rVV10 run on CH3Cl (P21/c) finished: calculated VBM–CBM gap = 5.10 eV
HSE06+D3(BJ) run on C2H8N4O3 (P21/c), at 1.5 GPa (remark: doubtful) finished: directionally averaged hole effective mass (harmonic mean) = 4.474 mₑ
HSE06 run on TiSi2O6 (C2), +2.4% uniaxial strain along [010] finished: calculated VBM–CBM gap = 6.03 eV
TPSS run on V2Cu intermetallic (Fmmm), +1.6% biaxial strain in the (001) plane finished: calculated VBM–CBM gap = 0.00 eV
TPSS run on Lu4ScTl5 intermetallic (P4/mmm) finished: DOS within ~0.2 eV of EF = 0.859 states/eV per atom
TPSS run on Ta3Ru3Pd2 intermetallic (Pmmm), -2.25% biaxial strain in the (100) plane finished: DOS within ~0.2 eV of EF = 0.735 states/eV per atom
r²SCAN run on Mg3BN3 (P4/mmm), +2% biaxial strain in the (001) plane finished: optical transition energy (median) = 7.536 eV, ΔE vs. the undeformed cell = 7.092 meV/atom, direction-averaged in-plane stress σip (positive for tension) = 5.352 GPa
SevenNet-l3i5 (machine-learned potential) run on scandium hafnium oxide (Sc5Hf3O8) (R-3m) finished: lowest zone-center optical phonon frequency (negative if imaginary) = -180.1 cm⁻¹
PET-OMAD-S (machine-learned potential) run on Ag4Cu3Al (I4/mmm) (remark: without LO-TO splitting) finished: highest phonon wavenumber at q = 0 (without LO–TO splitting) = 259 cm⁻¹
LDA run on C6H16ClIN2Zn (C2/c) finished: calculated VBM–CBM gap = 4.52 eV
rev-vdW-DF2 run on Sn3S3Se2Te (P3m1) finished: DOS within ~0.2 eV of EF = 0.224 states/eV per atom
LDA run on wurtzite cadmium selenide (P63mc), +6.75% shear strain between [11-20] and [0001] finished: calculated VBM–CBM gap = 0.38 eV; vs experiment: unstrained CdSe (P63mc): band gap 1.7 eV (300 K)
MACE-MPA-0 (machine-learned potential) run on Mn2Fe3Ni2 intermetallic (I4mm), -1% biaxial strain in the (110) plane finished: ΔE vs. the undeformed cell = 1.470 meV/atom, direction-averaged in-plane stress σip (positive for tension) = -2.167 GPa
r2SCAN+D3(BJ) run on C18H10Te4 (P-1), at 4.5 GPa finished: calculated VBM–CBM gap = 0.00 eV
PET-OMat-S (machine-learned potential) run on Pt5Zn intermetallic (P4/mmm) finished: C44 = 74.09 GPa, Poisson's ratio (Voigt–Reuss–Hill average) = 0.382, polycrystalline longitudinal sound velocity = 3.940 km/s, aggregate shear-wave velocity VS = 1.724 km/s, Debye temperature from elastic constants = 233.6 K
r²SCAN run on chromium(III) chloride (Pm-3m), on the lattice of MoCl3 finished: largest local magnetic moment (spin contribution) = 2.894 μ_B; vs experiment: unstrained CrCl3 (hexagonal): ordered moment 2.7 μB (for Cr, neutron diffraction)